Computed values

Formula	Symmetry	Theory	Remark	Energy of mixing from Ge2Sb2Se5 and Ge2Sb2S5 in the Cm structure [meV/atom]
Ge2Sb2Se3S2	Cm	HSE06 hybrid DFT	doubtful: it includes the strain energy of another functional's geometry	6.152